DFT results

tetragonal PdRh5 [No. 123] / DFT-HSE06 / electronic DOS in a window of about ±0.2 eV centered on the Fermi energy 0.989 states/eV per atom
ThSi2-type YSi2 [No. 141] / DFT-HSE06 / electronic DOS in a window of about ±0.2 eV centered on the Fermi energy 0.287 states/eV per atom
hcp Cd, uniaxial [11-20] strain of -1.5% / rSCAN / electronic DOS in a window of about ±0.2 eV centered on the Fermi energy 0.268 states/eV per atom / uniaxial stress σ (positive in tension) -0.440 GPa
tetragonal TiZrAs [No. 139] / r2SCAN+SOC / electronic DOS in a window of about ±0.2 eV centered on the Fermi energy 0.495 states/eV per atom
SrMgAgSn2 [I-4m2] / DFT-HSE06 / electronic DOS in a window of about ±0.2 eV centered on the Fermi energy 0.194 states/eV per atom
rhombohedral HfBaP2 [No. 166] / vdW-DF-C09 / electronic DOS in a window of about ±0.2 eV centered on the Fermi energy 0.187 states/eV per atom / average Fermi velocity 5.707 10⁵ m/s
rhombohedral VTaNb2C4 [No. 166] / SG4 / electronic DOS in a window of about ±0.2 eV centered on the Fermi energy 0.404 states/eV per atom
Si5C2Ge3 [R3m], at 6 GPa / DFT-r2SCAN / electronic DOS in a window of about ±0.2 eV centered on the Fermi energy 0.124 states/eV per atom
HfMo2N2 [Immm] / HISS+SOC / electronic DOS in a window of about ±0.2 eV centered on the Fermi energy 0.290 states/eV per atom
hexagonal Zn3Ag2Sc [No. 191], constrained to the ScPd2Zn3 lattice / TM / electronic DOS in a window of about ±0.2 eV centered on the Fermi energy 0.439 states/eV per atom
Zn2Ge [Fm-3m] / LDA+SOC / electronic DOS in a window of about ±0.2 eV centered on the Fermi energy 0.220 states/eV per atom / average Fermi velocity 10.29 10⁵ m/s
monoclinic AlIn2P3 [No. 8] / DFT (LDA) / electronic DOS in a window of about ±0.2 eV centered on the Fermi energy 0.353 states/eV per atom